Simulation summary

| Formula | Symmetry | Method | Remark | Energy of mixing from BaSb2O6 and BaBi2O6 in the P-31m structure [meV/atom] |
|---|---|---|---|---|
| BaBiSbO$_6$ | P312 | WC | doubtful: it includes the strain energy of another functional's geometry | 3.051 |